{"formula": "amorphous Ga-Zn-O with Ga:Zn = 2:1", "case": "O atom (bonded to 2 Ga and 1 Zn; 2.73 Å from the defect) at an O vacancy holding one H (charge -1; as H on metal; the missing O was bonded to 2 Ga and 1 Zn; nearest metals Ga at 1.8 Å, Ga at 1.9 Å, Ga at 3.1 Å, Ga at 3.1 Å and Zn at 3.3 Å)", "xc": "DFT-r2SCAN", "remark": "not checked against measurements; a learned potential made the glass; metals trap two of the electrons; without the cell's charged background, about 0.2 eV higher per unit of positive charge; with the core hole its sign may differ", "initial-state O 1s binding-energy shift (relative to its element's mean in the defect-free film) [eV]": -0.16, "initial-state O 1s binding-energy shift (relative to the same atom without the defect) [eV]": 0.01}